First-principles data

We ran transition-state theory on optB88-vdW//r²SCAN+rVV10 on the reaction O-H* + Ru(PhEt)(Et-chd) → O-Ru(PhEt)(Et-chd·H)* (Ru(PhEt)(Et-chd) = (1-ethyl-1,4-cyclohexadiene)(ethylbenzene)ruthenium) at a full inhibitor layer of bis(dimethylamino)dimethylsilane (bound by SiMe2(NMe2)2 + H* → SiC4H12N* + C2H7N; 2.1 per nm²), less one molecule per cell, on amorphous SiO₂ with 4.1×10¹⁴ OH/cm² (surface cell area 1.45 nm², p = 10 Pa) (remark: not checked against measurements; a spectator ligand has slipped on or left its metal; one patch of a glass that a learned potential made; the product can fall back, so it assumes a further step that takes 1 s; the reference layer relaxed to a lower form; the slab has a lower form; with estimated vibrations) and found that its log10 of the site-normalised net rate (s⁻¹) at 150 °C, parallel reactions not considered is -12.9, its log10 of the site-normalised net rate (s⁻¹) at 250 °C, parallel reactions not considered is -13.0 and its log10 of the site-normalised net rate (s⁻¹) at 350 °C, parallel reactions not considered is -13.6.